DFT results

* rhombohedral TmRbS2 in R-3m: PBE (remark: 4f levels left out) calculated VBM–CBM gap 2.4 eV
* monoclinic Cu2TeS3 in Cc: PBE calculated VBM–CBM gap 0.6 eV
* tetragonal SnAlCuSe4 in I-4: HSEsol calculated VBM–CBM gap 1.7 eV; vs measured: SnAlCuSe4 (tetragonal): band gap = 1.9 eV
* rhombohedral CoPbF6 in R-3: PBEsol calculated VBM–CBM gap 0.0 eV
* hexagonal PdBaSe in P63/mmc: PBE calculated VBM–CBM gap 0.0 eV
* Li2InSb in Fm-3m: HSE06 calculated VBM–CBM gap 0.0 eV
* K2SnTe5 in I4/mcm: HSEsol calculated VBM–CBM gap 1.1 eV
* rhombohedral FeLaO3: HSE06 calculated VBM–CBM gap 3.7 eV
* monoclinic V2AgTlO6 in C2/c: PBE calculated VBM–CBM gap 2.1 eV
* trigonal LuTlF4 in P3121: HSE06 calculated VBM–CBM gap 5.6 eV
* orthorhombic InBa2LiO4 in Fddd: PBE calculated VBM–CBM gap 2.4 eV
* trigonal GaZn2CuO4 in P-3m1: r2SCAN calculated VBM–CBM gap 0.4 eV
* monoclinic CuI2 in C2/m: r2SCAN+D4 calculated VBM–CBM gap 0.0 eV
* Na3CuSeCl2 in P63/mmc: HSE06 calculated VBM–CBM gap 1.8 eV
* Ca2FeMoO6 in R3: r2SCAN calculated VBM–CBM gap 0.0 eV
* tetragonal GaInSiS4 in I-4: HSE06 calculated VBM–CBM gap 2.8 eV
* orthorhombic AuNa3S2 in Ibam: r2SCAN calculated VBM–CBM gap 2.9 eV
* rhombohedral Mn3Mg9N8 in R-3: r2SCAN calculated VBM–CBM gap 1.0 eV
* trigonal AlYbLiF6 in P-31c: HSE06 calculated VBM–CBM gap 3.0 eV
* monoclinic V2HgO6 in C2/m: DD-r2SCANH with spin-orbit coupling calculated VBM–CBM gap 4.4 eV
* Na2Se in Pnma: HSE06 calculated VBM–CBM gap 2.7 eV
* tetragonal GaCo2Nb2Sb in I-42d: r2SCAN+rVV10 calculated VBM–CBM gap 1.0 eV
* monoclinic Cd2CN2Cl2 in C2/m: r2SCAN calculated VBM–CBM gap 3.0 eV
* tetragonal Ga3Rb in I-4m2: r2SCAN calculated VBM–CBM gap 0.4 eV
* Li5Hf2B2 in P-6m2: PBE calculated VBM–CBM gap 0.0 eV
* Mg2SBr2 in R-3m: r2SCAN+rVV10 calculated VBM–CBM gap 4.6 eV
* monoclinic AuAg2TlS2 in C2/m: HSE06 calculated VBM–CBM gap 1.4 eV
* NaBiO2 in P-3m1: r2SCAN calculated VBM–CBM gap 2.7 eV
* monoclinic Ta2PtS6 in C2/m: HSE06 calculated VBM–CBM gap 0.0 eV
* Sn2P2S6 in P-31c: HSE06 calculated VBM–CBM gap 1.5 eV
* monoclinic InTeI in P21/c: r2SCAN+rVV10 calculated VBM–CBM gap 2.0 eV
* cubic Be3ZnSe4 in P-43m: HSE06 calculated VBM–CBM gap 3.5 eV